DFT results

formula	space group	functional	r2SCAN high-frequency relative permittivity
rhombohedral DyOSi	R-3m, rhombohedral	r2SCAN meta-GGA	9.15
rhombohedral Al2Hg3Se6	R3, rhombohedral	r2SCAN meta-GGA	7.19
orthorhombic Mg3MoN4	Pmn21, orthorhombic	r2SCAN meta-GGA	4.88
orthorhombic CsLuS3Zn	Cmcm, orthorhombic	r2SCAN meta-GGA	4.45
orthorhombic BaCa2O7Sn2	Cmc21, orthorhombic	r2SCAN meta-GGA	3.92
orthorhombic AgGaS3Zn	C2221, orthorhombic	r2SCAN meta-GGA	6.01
monoclinic CeK2O3	C2/m, monoclinic	r2SCAN meta-GGA	3.71
tetragonal Cu2GaInTe4	I-4, tetragonal	r2SCAN meta-GGA	11.56